r2SCAN+rVV10 predicts that the reaction O-H* + WCl5 → O-WCl4* + HCl at a full inhibitor layer of acetylacetone (enol) (bound by Hacac + OH* → C5H7O2* + H2O; 3.6 per nm²), less one molecule per cell, on a-Al2O3 with an OH site density of 7.2 sites/nm² (A = 1.11 nm² per cell) (remark: one patch of a glass that a learned potential made; the slab has a lower form) has a TS bond length of the reacting H–Cl pair of 1.60 Å, a TS bond length of the reacting W–O pair of 1.79 Å, a TS bond length of the reacting O–H pair of 1.16 Å and a TS bond length of the reacting W–Cl pair of 3.06 Å.
r2SCAN+rVV10 predicts that the reaction [C7H17NO2Si]H* + MoCl5 → [C7H17NO2Si]MoCl4* + HCl at a full inhibitor layer of (3-aminopropyl)triethoxysilane (bound by APTES + H* → SiC7H18NO2* + C2H6O; 1.4 per nm²) on a-SiO2 with an OH site density of 4.1 sites/nm² (A = 1.45 nm² per cell) (remark: an unconfirmed saddle; one patch of a glass that a learned potential made; the slab has a lower form) has a TS bond length of the reacting H–Cl pair of 1.39 Å, a TS bond length of the reacting Mo–N pair of 1.99 Å, a TS bond length of the reacting N–H pair of 1.59 Å and a TS bond length of the reacting Mo–Cl pair of 2.85 Å.